Computed values

Within r2SCAN, Pb7Mn2Si6O21 in R3c is found to have a total magnetic moment per atom of 0.00 μB per atom.